DFT results

HfTiWSn (P4mm) | HSE06 | ΔE$_f$ -0.20 eV per atom
HfSiGe$_2$O$_8$ (No. 35) | r2SCAN | ΔE$_f$ -2.45 eV per atom
SrSiN$_2$ (No. 122) | HSE06 | ΔE$_f$ -1.18 eV per atom
CaCuGaAl$_2$ (No. 107) | MS2 | ΔE$_f$ -0.37 eV per atom
VCr3W2 (Amm2) | HSE06 (remark: doubtful: the reference from which the result counts may be unsound) | ΔE$_f$ 0.48 eV per atom
CrNi2Ag (P4/mmm) | RPA@r2SCAN | ΔE$_f$ 0.17 eV per atom
Ag$_4$CuIn (No. 156) | HSE06 (remark: doubtful: it includes the strain energy of another functional's geometry) | ΔE$_f$ 0.07 eV per atom
SrCaAlTaO$_6$ (No. 216) | MACE-MPA-0 (machine-learned potential) | ΔE$_f$ -3.21 eV per atom
Mn$_2$Sb (No. 129) | HSE06 (remark: not the ground state; doubtful) | ΔE$_f$ -0.16 eV per atom [observed: formation enthalpy -7.8 kcal/mol, or -0.113 eV/atom (298 K)]
ZrTi$_2$Se$_6$ (No. 164) | LDA (remark: doubtful: it includes the strain energy of another functional's geometry) | ΔE$_f$ -1.18 eV per atom
TiNi$_4$Au (No. 216) | LDA | ΔE$_f$ -0.37 eV per atom
CsAuZnTeSe (C2/m) | LDA (remark: doubtful: it includes the strain energy of another functional's geometry) | ΔE$_f$ -0.59 eV per atom
Zr2N (P-3m1) | LDA (remark: doubtful: it includes the strain energy of another functional's geometry) | ΔE$_f$ -1.49 eV per atom
Mg$_3$Ga$_2$O$_6$ (No. 160) | WC (remark: doubtful: it includes the strain energy of another functional's geometry) | ΔE$_f$ -2.34 eV per atom
NiAu$_2$Si (No. 139) | r2SCAN+rVV10 | ΔE$_f$ 0.16 eV per atom
La$_3$CuAl$_3$Ge$_2$ (No. 189) | PET-MAD-S 1.6 (machine-learned potential) | ΔE$_f$ -0.66 eV per atom
In$_3$PSb$_2$ (No. 156) | LDA | ΔE$_f$ -0.10 eV per atom
Ti6Sc2O (P-3m1) | PBEsol | ΔE$_f$ -0.61 eV per atom
ZnHfN$_2$ (No. 141) | SCAN+rVV10 | ΔE$_f$ -1.20 eV per atom
SrPb$_2$Se$_3$ (No. 164) | SCAN+rVV10 | ΔE$_f$ -1.14 eV per atom
Li2PbS3 (Imm2) | r2SCAN | ΔE$_f$ -0.88 eV per atom
In2Ga4AlP7 (Imm2) | LDA (remark: doubtful: it includes the strain energy of another functional's geometry) | ΔE$_f$ -0.38 eV per atom
AgAu$_2$InSb$_2$ (No. 115) | PET-OMat-S (machine-learned potential) | ΔE$_f$ -0.05 eV per atom
YZrSn (No. 129) | PBEsol | ΔE$_f$ -0.68 eV per atom